[B3LYP-D4/C-PCM] SiH(OH)₂-H in aqueous solution, before reaction begins at the bond denoted by the dash: Si-H distance (bond to the leaving group) = 1.480 Å